r²SCAN predicts that SrTaO₂N (space group Cc) (remark: signs depend on the cell's orientation) has a piezoelectric tensor component e31 of 1.30 C m⁻², a piezoelectric tensor component e32 of 3.15 C m⁻², a piezoelectric tensor component e33 of 4.20 C m⁻² and a piezoelectric tensor component e35 of -1.59 C m⁻². r2SCAN+U predicts that Sr2CrNbO6 (space group C2/m) has a maximum phonon frequency of 834 1/cm, a mean phonon frequency of 334 1/cm, a θD (from mean phonon frequency) of 641 K, a width of the largest phonon bandgap of 107 1/cm, a zero-point vibrational energy (ZPVE) of 62.1 meV atom⁻¹ and a heat capacity per unit mass at constant volume and 298 K of 0.472 J/(g K). r²SCAN predicts that Cu₆ZrWS₈ (space group F4̄3m) has a maximum phonon frequency of 439 1/cm, a mean phonon frequency of 205 1/cm, a θD (from mean phonon frequency) of 394 K, a width of the largest phonon bandgap of 109 1/cm, a zero-point vibrational energy (ZPVE) of 38.2 meV atom⁻¹ and a heat capacity per unit mass at constant volume and 298 K of 0.395 J/(g K). r²SCAN gives MAB phase Mn2AlB2 (space group Cmmm) (remark: without LO-TO splitting) a highest-frequency Γ mode without LO–TO splitting of 867 1/cm.